First-principles data

formula	method	remark	result
Hf(0001) on a HfO2(−111) (baddeleyite type) substrate	r2SCAN+rVV10	this method failed a lab check: a work of adhesion's change between two substrates	interface separation energy 2.38 J m⁻²; work of adhesion (lesser of the work of separation and twice the metal surface energy) 2.38 J m⁻²; contact angle 84.3 °
BN(0001) [P6_3/mmc] deposited on BeS(111)A [F-43m], lattice match 2	r2SCAN+rVV10	-	work of separation per unit area 0.353 J m⁻²; shortest distance across the interface 3.37 angstrom; interface dipole potential step ΔV -0.187 eV
CaSe(100) [Fm-3m] deposited on BaMg2Bi2(0001) [P-3m1]	r2SCAN+rVV10	-	work of separation per unit area 0.731 J m⁻²; shortest distance across the interface 2.68 angstrom; interface dipole potential step ΔV -0.676 eV
CoAl(110) on V-ended V2AlC(0001) (211 MAX structure)	r2SCAN+rVV10	-	interface separation energy 4.89 J m⁻²; work of adhesion (lesser of the work of separation and twice the metal surface energy) 4.89 J m⁻²; contact angle 33.8 °; metal–substrate distance 2.12 angstrom
Au(100) [Fm-3m] deposited on TiC(100) [Fm-3m]	r2SCAN+rVV10	-	work of separation per unit area 1.87 J m⁻²; shortest distance across the interface 2.23 angstrom; ΔΦ (Au relative to TiC) 0.507 eV
CeO2(111) [Fm-3m] deposited on Ca2SnO4(010) [Pbam]	r2SCAN+rVV10	-	work of separation per unit area 1.43 J m⁻²; shortest distance across the interface 2.08 angstrom; interface dipole potential step ΔV -0.891 eV
AlNbO4(001) [C2/m] deposited on InP(100) [F-43m]	r2SCAN+rVV10	-	work of separation per unit area 0.524 J m⁻²; shortest distance across the interface 2.31 angstrom; interface dipole potential step ΔV -0.618 eV
P4/mmm FePt(001) on Fm-3m KCl(100)	r2SCAN+rVV10	this method failed a lab check: work of separation	work of separation per unit area 0.506 J m⁻²
Ni(001) on a wurtzite-structured ZnO(11−20) substrate	r2SCAN+rVV10	this method failed a lab check: a work of adhesion's change between two substrates	interface separation energy 2.05 J m⁻²; work of adhesion (lesser of the work of separation and twice the metal surface energy) 2.05 J m⁻²; contact angle 107 °
LiBr(100) [Fm-3m] deposited on Si3Ge(112) [P-4m2] [diamond structure (110)], lattice match 3	r2SCAN+rVV10	-	work of separation per unit area 0.194 J m⁻²; shortest distance across the interface 3.04 angstrom; interface dipole potential step ΔV -0.225 eV
Al(111) [Fm-3m] deposited on ScAl3(111) [Pm-3m]	r2SCAN+rVV10	-	work of separation per unit area 1.99 J m⁻²; shortest distance across the interface 2.65 angstrom; ΔΦ (Al relative to ScAl3) -0.332 eV
Na(110) [Im-3m] deposited on Ge(110) [Fd-3m], lattice match 2	r2SCAN+rVV10	this method failed a lab check: work of separation	work of separation per unit area 1.59 J m⁻²
NiTe2(0001) [P-3m1] deposited on SnS2(0001) [P-3m1]	r2SCAN+rVV10	this method failed a lab check: work of separation	work of separation per unit area 0.308 J m⁻²
TiC(100) [Fm-3m] deposited on Pt2B(0001) [P6_3/mmc]	r2SCAN+rVV10	-	work of separation per unit area 2.90 J m⁻²; shortest distance across the interface 2.15 angstrom; ΔΦ (TiC relative to Pt2B) -0.845 eV
CaF2(110) [Fm-3m] deposited on AlF3(10-14) [R-3c]	r2SCAN+rVV10	-	work of separation per unit area 1.35 J m⁻²; shortest distance across the interface 1.77 angstrom; interface dipole potential step ΔV -4.12 eV
C2/c Pd5B2(100) on P42/mnm SnO2(100), fit 2	r2SCAN+rVV10	this method failed a lab check: work of separation	work of separation per unit area 2.68 J m⁻²
Rb2Te(111) [Fm-3m] deposited on AgGaSe2(103) [I-42d]	r2SCAN+rVV10	-	work of separation per unit area 0.452 J m⁻²; shortest distance across the interface 2.65 angstrom; interface dipole potential step ΔV -1.81 eV
KCl(100) [Fm-3m] deposited on Cs2HgO2(001) [I4/mmm]	r2SCAN+rVV10	-	work of separation per unit area 0.306 J m⁻²; shortest distance across the interface 3.14 angstrom; interface dipole potential step ΔV 1.83 eV
PbS(111) [Fm-3m] deposited on ZrGeTe4(010) [Cmc2_1]	r2SCAN+rVV10	-	work of separation per unit area 0.209 J m⁻²; shortest distance across the interface 3.60 angstrom; interface dipole potential step ΔV -0.215 eV
TiSe2(0001) [P-3m1] deposited on ZnSe(100) [F-43m]	r2SCAN+rVV10	this method failed a lab check: work of separation	work of separation per unit area 0.300 J m⁻²
WSe2(0001) [P6_3/mmc] deposited on NiPS3(001) [C2/m]	r2SCAN+rVV10	-	work of separation per unit area 0.328 J m⁻²; shortest distance across the interface 3.73 angstrom; interface dipole potential step ΔV 0.0873 eV
CdS(0001)A [P6_3mc] deposited on Li2CeP2(0001) [P-3m1]	r2SCAN+rVV10	-	work of separation per unit area 0.969 J m⁻²; shortest distance across the interface 2.35 angstrom; interface dipole potential step ΔV 1.63 eV
NdOCl(001) [P4/nmm] deposited on Pb2ZrTiO6(110) [I4mm] [perovskite (100)]	r2SCAN+rVV10	-	work of separation per unit area 0.622 J m⁻²; shortest distance across the interface 2.73 angstrom; interface dipole potential step ΔV -0.529 eV
Os(0001) on a N-terminated TaN(11−21) (ε-TaN type) substrate	r2SCAN+rVV10	-	interface separation energy 3.12 J m⁻²; work of adhesion (lesser of the work of separation and twice the metal surface energy) 3.12 J m⁻²; contact angle 98.2 °; metal–substrate distance 1.36 angstrom